DFT results

Formula; Space group; System; Method; Remark; Result
(CH₉N₆)(C₂H₃O₂N₆); P-1; -; HSE06+D3; -; "computed lowest direct bandgap 4.71 eV; density ρ 1.59 g/cm^3; energy relative to the most stable decomposition products 369 meV per atom"
Cd₂SrO₃; Cmcm; -; DD-r2SCANH with spin-orbit coupling; -; DD-r2SCANH minimum direct gap minus fundamental gap 0.62 eV
Zn₅Cu₂Ru; I4/mmm; -; r2SCAN, for the best-conducting or the mean polarisation; above a zero of ε1 at 1.12 eV that is too damped to count; first plasmon energy Ep (best-conducting or mean polarisation) 14.55 eV
Co₈N; Fm-3m; -; r2SCAN+DMFT at 600 K with a fixed double counting; -; "sensitivity of the electrical resistivity to a factor-of-ten decrease in the assumed scattering rate 33 %; electronic thermal conductivity κe in the paramagnetic state at 600 K from DMFT 25.8 W/mK"
TbKTe₄; P4/nbm; -; DFT-HSE06; -; "HSE06 maximum zone-center phonon frequency without the non-analytical term correction 187 cm-1; dS/dΩ of the strongest Raman line with ω > 50 cm⁻¹ (HSE06) 28835.0 10⁻⁹ per cm and steradian; total Raman scattering efficiency above 50 cm⁻¹ (HSE06, LO modes excluded) 48180.6 10⁻⁹ per cm and steradian; integrated intensity of the strongest Raman mode normalized to the total spectral area, calculated with HSE06 60 %; HSE06 Raman shift of the most intense line 176 cm-1"
InZnGeAs₃; C222; -; DFT-r2SCAN; -; formation energy from the elements -0.25 eV/atom
Mg₃Se₂S; Cmc2₁; -; TASK; -; computed TASK lowest direct band gap minus fundamental band gap 0.00 eV
In₂NiCa; Cmcm; (041) surface plane, no spin; DFT-r2SCAN; -; surface energy σ 0.92 J/m²
CdSi₂O₅; Pbam; temperature: 300, mass of: Cd, mass: 40.1; Boltzmann equation in the hybrid HSE06, with Cd's mass set to 40.1; -; "HSE06 Boltzmann-transport mean phonon thermal conductivity at 300 K with mass substitution on one element 10.00 W/mK; lattice thermal conductivity along the most conductive direction at 300 K from the Boltzmann transport equation (HSE06, atomic mass of one element changed) 12.86 W/mK; smallest eigenvalue of κ_lat (HSE06, phonon BTE, T = 300 K, one element's mass altered) 7.59 W/mK; κL,max/κL,min at 300 K (HSE06 phonon BTE, mass of one element altered) 1.69; average κL without isotope scattering at 300 K (HSE06 BTE, one element's mass modified) 10.10 W/mK; HSE06-BTE average phonon linewidth normalized by frequency at 300 K with mass substitution on one element 1.48 %"
BaB₄O₇ (barium tetraborate); Pnma; -; DFT-r2SCAN; -; magnetic moment 0.00 μB per atom
Nb₂CaO₄; Pbcm; start: r²SCAN; G0W0@r2SCAN; -; "minimum direct gap from r²SCAN-based G₀W₀ 2.38 eV; direct QP gap minus fundamental QP gap (G_0W_0 from r2SCAN) 0.28 eV"
orthorhombic calcium zirconium oxide; -; -; G0W0 with spin-orbit coupling; -; computed electronic band gap 6.26 eV